Calculated properties

Crystal; Case; Functional; Remark; Mean static dielectric constant ε0; Static dielectric constant ε0 in the a direction; Zero-frequency dielectric constant for E ∥ b; c-axis static κ
cell of 16 MgO formula units in the NaCl structure with 5 Be substituting for Mg; one special quasirandom structure, stress-free geometry, space group P1, pseudocubic a ≤ b ≤ c, mechanically clamped single domain at 0 K; LDA; "the same calculation in r2SCAN+rVV10 missed its lab check; r2SCAN+rVV10 misses the rise in permittivity seen in real (Be,Mg)O films"; 10.9; 12.8; 9.43; 10.5